DFT results

r2SCAN+U predicts that Li2CuW2O8 in P-1 has a mass density of 6.84 g/cm3 and a decomposition energy (negative if stable) of -6 meV atom⁻¹.
r2SCAN+rVV10 predicts that Sc2NiAl4Ge2 in I4/mmm has a volume per atom of 16.7 A^3/atom.
r²SCAN gives the (1 1 0) facet of MnNi4Zn3 in I4/mmm a surface energy per unit area of 1.89 J m⁻².
r2SCAN+rVV10 gives scheelite ZrGeO4 an electron polaron level below the CBM of 1.07 eV and an energy gain on self-trapping of an excess electron of 0.30 eV.
r²SCAN predicts that Pd5Ga2 in Pnma has an E_form of -0.57 eV per atom.
r²SCAN gives Cu8AlSi2 in P-3m1 an E_form of -0.08 eV per atom.
an optimally tuned hybrid (PBE-based, with a spin-orbit correction) gives AgCd2AlSe4 in I-42m an offset of the lowest direct gap above the band gap, calculated with the optimally tuned hybrid of 0.00 eV.
G0W0 from r2SCAN predicts that Sc(SeO3)Cl in Pnma has a calculated electronic energy gap E_g in the G0W0 approximation of 6.62 eV.